First-principles data

Mn$_{2}$Ni$_{3}$Ga intermetallic in #194 by DFT (r2SCAN) => bulk modulus 151 GPa
strontium niobium molybdenum oxide Sr$_{2}$NbMoO$_{6}$ in #14 by hybrid DFT (HSE06) => calculated least direct gap 1.66 eV, density 5.92 g/cm³, energy above competing phases -5 meV/atom